Simulation summary

Formula, Symmetry, Functional, Result
Sb2S, "P-3m1, No. 164", r2SCAN+D4, mass density 5.52 g/cm³; decomposition energy ΔEd (compound minus competing phases) 69 meV/atom; DOS at the Fermi level 0.04 per eV per atom
TlLaS2, "R-3m, No. 166", AMSET (on r2SCAN's bands), electron mobility in the photodiode 4.2 cm²/Vs; μp in the photodiode 29.2 cm²/Vs
Sr3Ni4In4, "I-43m, No. 217", "Meep, on r2SCAN", wire-grid polarizer extinction ratio at 365 nm 20.5 dB; optical transmission through the wire-grid polarizer (WGP) at 365 nm 64 %
ZnSb4O9, "P2/c, No. 13", r2SCAN, E_form -1.44 eV atom⁻¹